HfO2 [Pca21], interstitial H next to interstitial H, charge +1, spin 1/2, about C1 symmetry, nucleus: H with 1 O at 1.04 Å and 2 Hf at 2.30 to 2.50 Å, part of the defect and with the most spin by PBEsol on HSE06 geometries (remark: this charge is never the stable one; the electron may be partly the host's own) -> isotropic ¹H HFCC a_iso 57.5 MHz, ¹H dipolar hyperfine coupling T (A∥ = a_iso + 2T) 18.0 MHz, Voronoi spin population of the atom 0.247 electrons
corundum (Al2O3), complex formed by Mg on the Al site and a H interstitial (Mg_Al–H_i), charge +1, spin 1/2, about C1 symmetry, nucleus: H with 1 O at 0.99 Å, part of the defect, 2.35 Å from the atom with the most spin by DD-PBE0 on HSE06 geometries (remark: this charge is never the stable one) -> isotropic ¹H HFCC a_iso 0.29 MHz, ¹H dipolar hyperfine coupling T (A∥ = a_iso + 2T) 4.85 MHz, Voronoi spin population of the atom 0.000 electrons
alpha-GaN, complex formed by P on the N site and a H interstitial (P_N–H_i), charge 0, spin 1/2, about Cs symmetry, nucleus: H with 1 P at 1.69 Å, part of the defect and with the most spin by DD-PBE0 on HSE06 geometries (remark: this charge is never the stable one) -> isotropic ¹H HFCC a_iso 684 MHz, ¹H dipolar hyperfine coupling T (A∥ = a_iso + 2T) 2.02 MHz, Voronoi spin population of the atom 0.353 electrons
sinoite (Si2N2O), complex formed by a H interstitial and a H interstitial (H_i–H_i), charge +1, spin 1/2, about C1 symmetry, nucleus: H with 1 N at 1.06 Å, part of the defect, 1.52 Å from the atom with the most spin by r²SCAN on HSE06 geometries (remark: this charge is never the stable one) -> isotropic ¹H HFCC a_iso -26.5 MHz, ¹H dipolar hyperfine coupling T (A∥ = a_iso + 2T) 27.9 MHz, Voronoi spin population of the atom 0.051 electrons
α-quartz SiO2, complex formed by a vacancy on the Si sublattice and a H interstitial (V_Si–H_i), charge -2, spin 1/2, about C1 symmetry, nucleus: H with 1 O at 1.07 Å, part of the defect, 2.52 Å from the atom with the most spin by PBEsol on HSE06 geometries -> isotropic ¹H HFCC a_iso 0.04 MHz, ¹H dipolar hyperfine coupling T (A∥ = a_iso + 2T) 3.91 MHz, Voronoi spin population of the atom 0.002 electrons
4H-SiC [P63mc], interstitial H next to interstitial N, 4H polytype, charge +1, spin 1/2, about Cs symmetry, nucleus: H with 1 C at 1.09 Å, part of the defect, 1.98 Å from the atom with the most spin by r²SCAN on HSE06 geometries -> isotropic ¹H HFCC a_iso -14.3 MHz, ¹H dipolar hyperfine coupling T (A∥ = a_iso + 2T) 5.54 MHz, Voronoi spin population of the atom 0.008 electrons
beta-Si3N4, H interstitial (H_i), charge 0, spin 1/2, about C3h symmetry, nucleus: H with 3 N at 2.43 to 2.44 Å and 3 Si at 2.68 to 2.69 Å, part of the defect and with the most spin by DD-PBE0 on HSE06 geometries (remark: this charge is never the stable one) -> isotropic ¹H HFCC a_iso 1375 MHz, ¹H dipolar hyperfine coupling T (A∥ = a_iso + 2T) 1.20 MHz, Voronoi spin population of the atom 0.812 electrons
monoclinic ZrO2 [P21/c], interstitial H next to interstitial H, charge +1, spin 1/2, about C1 symmetry, nucleus: H with 1 O at 0.98 Å and 1 Zr at 2.39 Å, part of the defect, 2.39 Å from the atom with the most spin by PBEsol on HSE06 geometries (remark: this charge is never the stable one) -> isotropic ¹H HFCC a_iso 5.84 MHz, ¹H dipolar hyperfine coupling T (A∥ = a_iso + 2T) 1.69 MHz, Voronoi spin population of the atom 0.010 electrons